First-principles data

Compound	Space group	Case	Theory	Surface energy [J/m2]
gamma-titanium aluminide	P4/mmm	(110) surface, 4.0 Å thick film	PBE	1.7